IrAl3 (P63/mmc), (11-20) surface; PET-MAD; adsorption energy of whole CO by a learned potential, which relaxed the structures -1.35 eV
Ru5TaZr2B2 (1 0 0) (P4/mbm); PET-MAD; adsorption energy of whole CO by a learned potential, which relaxed the structures -2.76 eV